DFT results

According to DFT-PBEsol, In3NP2 (space group Pm, no. 6) (-1.6% isotropic strain within the (001) plane) has an atomic volume of 21.1 Å³ per atom.